Simulation summary

rhombohedral potassium tantalum fluoride (KTaF6) [R-3m, rhombohedral] / DFT-PBEsol / bulk modulus 15 GPa
Sr2AgAl [Fm-3m] / DFT-r2SCAN / resistivity at 300 K 35.2 μΩ cm